{"compound": "Li4Pt2CdZn", "space_group": "P-4m2", "method": "r²SCAN", "shortest Li–Li distance [angstrom]": 2.59, "nearest-neighbour bond length d(Li–Pt) [angstrom]": 2.59, "nearest-neighbour bond length d(Pt–Zn) [angstrom]": 2.59, "nearest-neighbour bond length d(Li–Cd) [angstrom]": 2.76}